Crystal & Symmetry & Theory & Net moment [μB per atom] \\
\hline
PbCu2SiS4 & Pmn21 & r2SCAN+rVV10 & 0.00 \\
orthorhombic Ba2Ni2CuN2 & Cmce & r2SCAN meta-GGA & 0.00 \\
hexagonal SrAlSi & P-6m2 & r2SCAN+rVV10 & 0.00 \\
hexagonal NbAlB4 & P6/mmm & r2SCAN meta-GGA & 0.00 \\